First-principles data

* Hf3ScN [Pmn2_1]: DFT (r2SCAN) bulk modulus B0 120 GPa
* Tl2La2Ag4ThTe8 [C2/m]: DFT (r2SCAN) bulk modulus B0 29 GPa
* AlSi4C4N [R3m]: DFT (r2SCAN) bulk modulus B0 223 GPa
* AlDySrO4 [I4mm]: DFT (r2SCAN) bulk modulus B0 171 GPa
* CuNi4O5 [Cmcm]: r2SCAN+U bulk modulus B0 204 GPa
* TiCu2Te3 [Imm2]: r2SCAN+rVV10 bulk modulus B0 33 GPa
* barium aluminum tantalate [Fm-3m]: DFT (r2SCAN) bulk modulus B0 178 GPa
* copper(II) oxide [P2_1/c]: r2SCAN+U bulk modulus B0 144 GPa
* ThSi2-type yttrium disilicide [I4_1/amd]: DFT (r2SCAN) bulk modulus B0 91 GPa
* Sn3Cu4Mg4Ge [P-43m]: DFT (r2SCAN) bulk modulus B0 75 GPa
* In2La2BaO7 [P4_2/mnm]: DFT (r2SCAN) bulk modulus B0 135 GPa
* PtGe2 [Pnnm]: DFT (r2SCAN) bulk modulus B0 127 GPa
* SnHfO4 [P2_1/c]: DFT (r2SCAN) bulk modulus B0 190 GPa
* MoWYO6 [P312]: DFT (r2SCAN) bulk modulus B0 162 GPa
* Ti2TaGaH [P4/mmm]: DFT (r2SCAN) bulk modulus B0 151 GPa
* Si3C2 [R3m]: r2SCAN+rVV10 bulk modulus B0 180 GPa
* Rb2W3O9(TeO3) [P31c]: DFT (r2SCAN) bulk modulus B0 57 GPa
* YSc(BO3)2 [R-3]: DFT (r2SCAN) bulk modulus B0 161 GPa
* LiSrSb [Pnma]: r2SCAN+rVV10 bulk modulus B0 37 GPa
* RuZn5 [P-62m]: DFT (PBEsol) bulk modulus B0 130 GPa
* InTlRb2Se4 [I-42m]: DFT (r2SCAN) bulk modulus B0 21 GPa
* Mo2FeO4 [I4_1/amd]: r2SCAN+U bulk modulus B0 147 GPa
* RhPdP [F-43m]: DFT (PBEsol) bulk modulus B0 221 GPa
* MoVTi3C5 [R3m]: DFT (r2SCAN) bulk modulus B0 293 GPa
* ScYSi2O4N2 [Pbca]: DFT (r2SCAN) bulk modulus B0 155 GPa
* Sn7PbO16 [P2]: r2SCAN+rVV10 bulk modulus B0 194 GPa
* ZnSc2B6 [Pbam]: DFT (r2SCAN) bulk modulus B0 190 GPa
* ScW2C3 [C2/m]: DFT (r2SCAN) bulk modulus B0 311 GPa
* Ga12Sc7La12SbO48 [R-3]: DFT (r2SCAN) bulk modulus B0 150 GPa
* Sn3Zn2O8 [C2/m]: DFT (r2SCAN) bulk modulus B0 138 GPa
* Mg7Si8O24 [C2/m]: DFT (r2SCAN) bulk modulus B0 93 GPa
* Hf4FeS8 [F-43m]: r2SCAN+rVV10 bulk modulus B0 71 GPa